compound	system	theory	remark	calculated band gap (counting any defect levels) [eV]
Hf<sub>0.5</sub>Zr<sub>0.5</sub>O<sub>2</sub> with the monoclinic P21/c structure and 18.8% cationic substitution by Sn	fully relaxed Hf<sub>13</sub>Zr<sub>13</sub>Sn<sub>6</sub>O<sub>64</sub> supercell, one special quasi-random structure	DFT (PBEsol)	not checked against measurements	3.18